Simulation summary

crystal  symmetry  theory  remark  result
TiAlAg₂  Cmcm, no. 63  EAM (force field)  doubtful: it relaxed to a cell whose proportions differ from the given one's by over 8%  S-wave velocity of the polycrystalline material 1.987 km s⁻¹; Θ_D (elastic) 257.6 K
Rh2PtCuAl4  R-3m  PET-OMat-S (machine-learned potential)  -  second-order elastic constant C44 40.47 GPa; Poisson's ratio (Hill) 0.368; polycrystalline longitudinal sound velocity 5.214 km s⁻¹; S-wave velocity of the polycrystalline material 2.380 km s⁻¹; Θ_D (elastic) 333.3 K